First-principles data

In2Al [I4/mcm, #140] | HSEsol | average volume per atom: 22.9 Å³ per atom